Simulation summary

Within HSE06+D3, In₂GaSiS₃ (space group No. 164) is found to have a theoretical band-gap energy of 1.4 eV.
Co₆Ni₉Ga (space group No. 166) was studied in DFT-r2SCAN, where its bulk modulus B_0 equals 209 GPa.